- CV2 (space group Pbcn), -2% uniaxial strain along [100]: DFT-r2SCAN longest center-to-vertex distance in the V coordination polyhedron 2.036 Å, mean transverse strain ε$_{trans}$ 0.539 %
- cubic cobalt silicide Co$_3$Si (space group Pm$\bar{3}$m, #221), FM state: MS1 (remark: doubtful) atomic volume 10.7 Å³ per atom